{"compound": "RbAlSi", "space_group": "P63/mmc", "method": "r2SCAN+rVV10", "net magnetization [μB/atom]": 0.00}
{"compound": "Au₂Se", "space_group": "Pn-3m", "method": "r2SCAN+rVV10", "net magnetization [μB/atom]": 0.00}
{"compound": "LiLaO2", "space_group": "Pca21", "method": "r2SCAN", "net magnetization [μB/atom]": 0.00}
{"compound": "CsCrF3", "space_group": "I4/mcm", "method": "PBE", "net magnetization [μB/atom]": 0.00}
{"compound": "MgAlAsSe", "space_group": "P3m1", "method": "HSE06", "net magnetization [μB/atom]": 0.00}
{"compound": "CdF₂ (cadmium fluoride)", "space_group": "P-62m", "method": "HSE06", "net magnetization [μB/atom]": 0.00}
{"compound": "HfONH", "space_group": "Pnma", "method": "r2SCAN", "net magnetization [μB/atom]": 0.00}
{"compound": "Ge₃Te₂S", "space_group": "P3m1", "method": "PBE", "net magnetization [μB/atom]": 0.00}
{"compound": "LiFeF₄", "space_group": "P2₁/c", "method": "r2SCAN+U", "net magnetization [μB/atom]": 0.00}
{"compound": "Y₂MgGe₂", "space_group": "P4/mbm", "method": "r2SCAN", "net magnetization [μB/atom]": 0.00}
{"compound": "Tl₂MnTe₂", "space_group": "Ibam", "method": "r2SCAN+rVV10", "net magnetization [μB/atom]": 0.00}
{"compound": "KMg₂AlSe₄", "space_group": "I-42m", "method": "r2SCAN+rVV10", "net magnetization [μB/atom]": 0.00}